Simulation summary

orthorhombic Ta₃Pd (Cmmm, No. 65) (at 8 GPa) was studied in r2SCAN, where its a equals 3.422 Å, its lattice parameter b equals 4.386 Å, its c-axis lattice parameter equals 8.785 Å, its ρ_calc equals 16.35 g/cm^3, its average nearest-neighbour interatomic distance equals 2.733 Å and its shortest bond length from Ta to its first coordination sphere equals 2.717 Å. tetragonal CaIr₂Ga₂ (P4/mbm, No. 127) was studied in SCAN, where its density of states within about 0.2 eV of the Fermi energy equals 0.263 states/eV per atom. Within r2SCAN, tetragonal Co₈Ru (I4/mmm, No. 139) is found to have a bulk modulus B_0 of 216 GPa. monoclinic As₄Al₂NSb₅ (Pm, No. 6) was studied in MACE-MPA-0 (machine-learned potential) (remark: doubtful: it relaxed to a cell whose proportions differ from the given one's by over 8%), where its enthalpy of formation equals 0.25 eV per atom.